Simulation summary

Calculations on La₃Ga₅SiO₁₄ (space group P3) with r2SCAN meta-GGA yield a m_h* (ab plane) of 20 m_0 and a hole effective mass along c of 2.7 m_0.
With r²SCAN+rVV10, we obtain for C₁₀H₁₁BrO₂ (space group P2₁) a hole band mass in a direction inclined at 2° to [001] of 1.2 m_0, a hole effective mass at 2° from the normal to the bc plane of 3.5 m_0 and a b-axis hole effective mass of 5.9 m_0.
Calculations on AlS (space group C2/m) with r²SCAN+rVV10 yield a hole mass 14° off the a-axis of 0.20 m_0, a b-axis hole effective mass of 3.2 m_0 and a m_h* (14° from c*) of 4.6 m_0.
Calculations on Ca2CdIrO6 (space group R-3) with r2SCAN meta-GGA yield a m_h* (ab plane) of 2.1 m_0 and a hole effective mass along c of 1.8 m_0.